Computed values

Task: estimate the DFT (PBEsol) result for VCo4Ni3Si4 (Pm).
Answer: formation enthalpy -0.53 eV/atom

Task: estimate the optB86b-vdW result for TlGaSeTe (P-3m1).
Answer: formation enthalpy -0.19 eV/atom

Task: estimate the PET-OMat-S+D3(BJ) (machine-learned potential) result for Mo2Se3Te (P-6m2) (P3m1 order with 15% unlike pairs).
Answer: formation enthalpy -0.56 eV/atom

Q: What does r2SCAN meta-GGA give for La2YTaO7 (Cmmm) (remark: doubtful: it includes the strain energy of another functional's geometry)?
A: The formation enthalpy is -3.64 eV/atom.

Task: estimate the PET-OMat-S (machine-learned potential) result for HfSiCSn (P3m1).
Answer: formation enthalpy 0.36 eV/atom

Q: What does r2SCAN+rVV10 give for SrEu3O4 (Pm-3m)?
A: The formation enthalpy is -3.10 eV/atom.

Q: What does DFT-LDA give for Na5NiSN2 (P4/mmm) (remark: doubtful: it includes the strain energy of another functional's geometry)?
A: The formation enthalpy is -0.34 eV/atom.

Task: estimate the DFT (PBEsol) result for Sn2SbI (P-6m2).
Answer: formation enthalpy -0.22 eV/atom

Task: estimate the PET-OMAD-S (machine-learned potential) result for Zn2PbTe3 (P3m1) (remark: doubtful: it includes the strain energy of another functional's geometry).
Answer: formation enthalpy -0.27 eV/atom

Task: estimate the r2SCAN+rVV10 result for TaMoSTe3 (P3m1) (remark: doubtful: it includes the strain energy of another functional's geometry).
Answer: formation enthalpy -0.55 eV/atom

Q: What does PET-OMat-S (machine-learned potential) give for Ge2STe (P4/mmm)?
A: The formation enthalpy is -0.04 eV/atom.

Task: estimate the DFT (PBE) result for TaIrO4 (P2_1/c).
Answer: formation enthalpy -1.71 eV/atom